* Li$_7$AgO$_4$ (P2/m): MACE-MPA-0 (machine-learned potential) formation energy from the elements -1.45 eV per atom
* NiAs-type ScTe, +3% (0001) biaxial strain: PBEsol lattice strain perpendicular to the (0001) planes -3.448 %
* SnSiO$_4$ (P2): HSE03 calculated direct gap E$_g$,dir 4.281 eV
* La2CoNi7Zn2 (P-6m2), +2% biaxial strain in the (0001) plane: r2SCAN near-Fermi-level density of states (DOS, window half-width ≈ 0.4 eV) 0.788 states/eV per atom, spin polarisation near the Fermi level -42.29 %, largest atomic spin magnetic moment 1.609 μ_B
* BAs (Fmm2): rev-vdW-DF2 (remark: doubtful: the gap is so narrow that the bands may be crossed or inverted) calculated energy band gap 0.07 eV [measured: BAs (cubic, F-43m): band gap 1.81 eV]
* Al$_2$BiLaO$_6$ (R32), 8 GPa: HSE06@PBE calculated direct gap E$_g$,dir 4.189 eV
* TlMgLi$_2$ (Fm$\bar{3}$m): PET-OMat-S (machine-learned potential) wavenumber of the lowest-lying optical phonon at the Brillouin zone centre (negative if imaginary) 128.2 cm^-1
* Nb3Ni3SnGeSi2 (Pm): PET-OMat-S (machine-learned potential) formation energy from the elements -0.34 eV per atom
* ReMoS3Se (P3m1): PBE+D3(BJ) ρ 7.118 g/cm3, average distance from each atom to its closest neighbor 2.417 Å, unit-cell edge length a 3.204 Å, lattice parameter c 12.00 Å, mean bond length between the Re site and its 6 nearest neighbours 2.391 Å
* InAl$_3$P$_4$ (P$\bar{4}$3m), (001) in-plane biaxial strain of +1%, no out-of-plane cell relaxation: PBE+D3 directionally averaged hole effective mass (harmonic mean) 0.338 m₀, strain energy per atom 2.328 meV/atom, half-trace of the in-plane stress tensor (compression negative) 1.690 GPa
* GaScN$_2$ (R$\bar{3}$m): revPBE calculated direct gap E$_g$,dir 2.718 eV
* Zn$_2$MgO$_3$ (P3m1), -2% (0001) biaxial strain: rigid-ion Morse (force field) wavenumber of the lowest-lying optical phonon at the Brillouin zone centre (negative if imaginary) 50.54 cm^-1
* V$_2$Ti$_2$HfN$_5$ (R3m): MACE-MPA-0 (machine-learned potential) G$_{VRH}$ 117.7 GPa, modulus of elasticity (Hill average) 303.3 GPa, elastic stiffness c11 378.6 GPa, elastic stiffness c12 146.5 GPa, elastic stiffness c13 182.0 GPa, elastic stiffness c33 375.4 GPa
* fcc Fe: PBE (remark: not the ground state) ρ 8.786 g/cm3, average distance from each atom to its closest neighbor 2.462 Å, unit-cell edge length a 3.482 Å, mean bond length between the Fe site and its 12 nearest neighbours 2.462 Å [measured: density 7.65 g/cm³ (γ, fcc, high-temperature phase), a = 3.64 Å (γ, fcc)]
* tetragonal BaCaSn2O6 (P4/mmm, No. 123): MACE-MPA-0 (machine-learned potential) wavenumber of the lowest-lying optical phonon at the Brillouin zone centre (negative if imaginary) -138.4 cm^-1
* RuSnSr$_2$O$_6$ (I4/m): PBE (remark: doubtful) near-Fermi-level density of states (DOS, window half-width ≈ 0.2 eV) 0.422 states/eV per atom